Computed values

Calculations on TiSnO4 (space group Pnc2) with rSCAN yield a computed E$_{g}$ of 3.46 eV.
With PBEsol0, we obtain for PbTiO3 (space group R3m) (+2% uniaxial strain along [0001], other dimensions held) a computed E$_{g}$ of 4.13 eV.
Calculations on InAlO3 (space group I4/mcm) with DFT (PBE) (remark: doubtful) yield a hole effective mass (harmonic mean over directions) of 2.433 m0.
Calculations on MoZrS$_{4}$ (space group P$\bar{6}$m2) (+2% (0001) biaxial strain) with rev-vdW-DF2 (remark: doubtful) yield a DOS within ~0.2 eV of E$_{F}$ of 0.188 states/eV per atom.
With DFT (PBE), we obtain for tau-AlMn (space group P4/mmm) a unit-cell parameter a of 2.748 Å, a unit-cell parameter c of 3.500 Å, a mass density of 5.148 g cm⁻³ and an average distance from each atom to its closest neighbor of 2.615 Å. As measured, it has a = 2.77, c = 3.54 Å (τ, tetragonally distorted CsCl type). As measured, AlMn (τ (L1_0), P4/mmm) has a density of 5.2 g/cm³.
Calculations on Al$_{2}$ScInN$_{4}$ (space group Cm) with vdW-DF2 yield a hole effective mass (harmonic mean over directions) of 1.367 m0.
With DFT (r2SCAN), we obtain for Sb (space group Im$\bar{3}$m) a mass density of 7.529 g cm⁻³, an average distance from each atom to its closest neighbor of 3.268 Å, a unit-cell parameter a of 3.773 Å and a minimum Sb–neighbor distance d$_{min}$ of 3.268 Å. Experimentally, Sb (alpha (grey), rhombohedral, R-3m) has a density of 6.68 g/cm³ (298 K).
Calculations on Zr$_{2}$NbInH$_{6}$ (space group Amm2) (pressurized to 1.5 GPa) with DFT (PBE) yield a DOS within ~0.2 eV of E$_{F}$ of 0.425 states/eV per atom.
With PET-MAD-S 1.6 (machine-learned potential), we obtain for LaNbSi2 (space group Pmn21) an arithmetic mean of the Voigt and Reuss shear moduli of 65.49 GPa and an E$_{VRH}$ of 162.1 GPa.
With DFT (r2SCAN), we obtain for WVN$_{2}$ (space group R$\bar{3}$m) (remark: doubtful) a DOS within ~0.2 eV of E$_{F}$ of 0.771 states/eV per atom and a mean Fermi velocity ⟨v$_{F}$⟩ of 3.620 10⁵ m/s.
With DFT (r2SCAN), we obtain for TaHfSiGe (space group Pmm2) (pressurized to 16 GPa) a DOS within ~0.2 eV of E$_{F}$ of 0.396 states/eV per atom.
With rSCAN, we obtain for VTiSi$_{2}$ (space group Pmmm) (remark: doubtful: it includes the strain energy of another functional's geometry) a heat of formation of -0.42 eV atom⁻¹.